r2SCAN+rVV10 gives the etch step CF3(g) → CF3 (on the site's neighbour Si), with none of the surface's bonds parted (the first reaction of CF3• near the Si-Si back bond of (*Si)2(*SiF)SiF) on Si(100)(2×1) with two F atoms per dimer (one on each Si) (lateral cell size: 1.18 nm²) a Si-C distance at the transition state (a bond that the reaction forms) of 2.69 Å.